When europium gallium selenide (EuGa2Se4) (space group Fddd, no. 70) is calculated with PBE+D3, the spin moment of europium is 6.83 Bohr magnetons.